{"formula": "alpha-Al2O3", "sg": "R-3c", "case": "Ca on Al's site next to Si on Al's site, charge +1, spin 1/2, about C1 symmetry, nucleus: O with 4 Al at 1.84 to 1.98 Å, 2.8 Å from the atom with the most spin", "xc": "HSE", "p-projected spin magnetization within the atom's PAW sphere [electrons]": 0.020}
{"formula": "wurtzite AlN", "case": "Ga–Li complex (GaAl–LiAl), charge +1, spin 3/2, about Cs symmetry, nucleus: N with 3 Al at 1.89 to 1.92 Å and 1 Li at 2.09 Å, with the most spin, mean of 2 alike", "xc": "HSE", "p-projected spin magnetization within the atom's PAW sphere [electrons]": 0.479}